Mg3Ga3N5 (R3m), (10-11) surface / r2SCAN / surface energy 1.55 J/m2
ordered Cu₂Te₂.₅S₀.₅ (Pmmn), (011) slab / r2SCAN / surface energy 0.25 J/m2
FeGeSi₃₀ (P1), (21̄1) slab, non-spin-polarized / r2SCAN (remark: perhaps lowered by a distortion) / surface energy 1.52 J/m2
Ca₈Sn₂Te₉ (P3̄m1), (011̄3) slab / r2SCAN (remark: may be polar) / surface energy 0.55 J/m2
RaNbO₃ (P6₃/mmc), (101̄2) slab / r2SCAN+rVV10 (remark: may be polar) / surface energy 1.33 J/m2
pyrochlore lead pyrotantalate (Fd3̄m), (211) slab / r2SCAN+rVV10 / surface energy 0.88 J/m2
Ti2Ge3Si (Pmma), (113) surface / r2SCAN / surface energy 1.27 J/m2
Pd4Pb (I4/m), (231) surface / r2SCAN / surface energy 1.25 J/m2
Mg9In14GeS32 (Cmm2), (001) surface / r2SCAN / surface energy 0.52 J/m2
Mo₂MnSi₂ (P4/mbm), (211) slab / r2SCAN / surface energy 1.97 J/m2
Al₂SiB₂ (P6₃cm), (0001) slab / r2SCAN (remark: may be polar) / surface energy 1.46 J/m2
ordered W₀.₅Mo₀.₅S₂ (Pnma), (001) slab / r2SCAN / surface energy 0.03 J/m2
Cs₂Cu₃O₄ (C2/m), (100) slab / r2SCAN+U+rVV10 / surface energy 0.22 J/m2
BaZn2P2 (I4/mmm), (103) surface / r2SCAN / surface energy 0.53 J/m2
Mn₂Ni₃Ga (P6₃/mmc), (202̄3) slab / r2SCAN / surface energy 1.97 J/m2
Co17Ni12 (I-43m), (100) surface / r2SCAN / surface energy 2.26 J/m2